We ran HSE06 on EuHgGeSe4 in No. 40 and found that its theoretical min. direct gap is 1.52 eV. When EuHgGeSe4 (Ama2) is measured, the band gap is 1.97 eV (orthorhombic). We ran r2SCAN+rVV10 on NdSBr in No. 14 and found that its conduction-band effective mass is 1.00 m_e.